DFT results

BTe in R-3m / r2SCAN+rVV10 / volume 20.7 Å³/atom
TlYCu2F8 in I422 / DFT-r2SCAN / volume 14.3 Å³/atom